aqueous-phase reaction of HF plus H3O⁺ with the zirconium silicate model cluster Zr(OSiH3)2(OH)–OSiH3 that breaks the Zr–O bond, route starting with metal binding of the new group, in 1 M pre-associated etchant with 3 extra explicit solvent waters
functional: r2SCAN-D4/SMD//B3LYP-D4
remark: this method missed its lab check; the metal has fewer neighbors than in many solids, so may react far more easily than its film; the metal may hold too few waters; ωB97M-V's barriers on metals are below measured ones; forms with a further bridge, which can be much lower, were left out
free energy of activation ΔG_act (25 °C, max. rise from reactants or any prior minimum): 34.3 kJ mol⁻¹
per-bond log10 TST rate (rate in s⁻¹) for 1 M preassociated etchant at T = 25 °C: 6.8